First-principles data

formula  system  theory  remark  result
gaseous tert-butylhydrazine (tBuNHNH2)  N atom (bonded to 2 H and N), isolated, in vacuum  r²SCAN on r²SCAN+rVV10 geometries  -  initial-state Bader charge of N (no core hole) -0.78 e; Bader charge of N with the core hole (hole charge included) -0.91 e
10-cation-layer free-standing (0001) slab of hexagonal wurtzite AlN (P63mc)  2×2 cell, with 1 × (N³⁻ added on the positive face and N³⁻ taken off on the negative face) per 33 Å² cell  r²SCAN+rVV10  not checked against measurements  Δd_7,8/d$_{bulk}$ (cation layers counted from the positive-polarization face) -0.1 %; Δd_8,9/d$_{bulk}$ (cation layers counted from the positive-polarization face) 0.0 %; Δd_9,10/d$_{bulk}$ (cation layers counted from the positive-polarization face) -1.0 %